Calculated properties

According to PET-OMat-S (machine-learned potential), orthorhombic Hf₃WSi₈ (Amm2) has a softest optical mode frequency at q = 0 (negative if unstable) of 71.31 cm-1.
According to MACE-MPA-0 (machine-learned potential), tetragonal In₂BAlSb₄ (P4̄m2) has a softest optical mode frequency at q = 0 (negative if unstable) of 40.77 cm-1.
At the PET-MAD-S 1.6 (machine-learned potential) level, orthorhombic AgAl (Pmmn) shows a softest optical mode frequency at q = 0 (negative if unstable) of 92.50 cm-1.
According to DFT (PBE), tetragonal lanthanum oxytelluride (I4/mmm) has a softest optical mode frequency at q = 0 (negative if unstable) of 66.73 cm-1, an orientationally averaged electronic relative permittivity εr,∞ of 7.055, a n_avg (long-wavelength limit, mean over directions) of 2.656 and a signed birefringence (nε − nω) of -0.243.
At the DFT-LDA level, trigonal Cd₂SSe (P3m1) shows a softest optical mode frequency at q = 0 (negative if unstable) of 38.48 cm-1.
According to EAM (force field), trigonal CuAl₅ (P3̄m1) (-4.5% uniaxial strain along [0001]) has a softest optical mode frequency at q = 0 (negative if unstable) of 26.99 cm-1.
At the PET-OMAD-S+D3(BJ) (machine-learned potential) level, trigonal InGaPSb (P3m1) shows a softest optical mode frequency at q = 0 (negative if unstable) of 40.22 cm-1.
According to DFT (r2SCAN), a two-dimensional crystal of tungsten(IV) sulfide has a softest optical mode frequency at q = 0 (negative if unstable) of 293.9 cm-1.
At the PET-MAD-S 1.6 (machine-learned potential) level, tetragonal Al₂TeSe (P4/mmm) shows a softest optical mode frequency at q = 0 (negative if unstable) of -129.3 cm-1.
At the SevenNet-l3i5+D3(BJ) (machine-learned potential) level, TiSiC2 (P63mc) shows a softest optical mode frequency at q = 0 (negative if unstable) of 71.01 cm-1.
At the MACE-MPA-0 (machine-learned potential) level, cubic NaMoS₃ (Pm3̄m) (at 1.5 GPa) shows a softest optical mode frequency at q = 0 (negative if unstable) of -156.6 cm-1.
According to Tersoff (force field), GeSi7 (P-4m2) (-3% biaxial strain in the (001) plane, other dimensions held) has a softest optical mode frequency at q = 0 (negative if unstable) of 135.4 cm-1.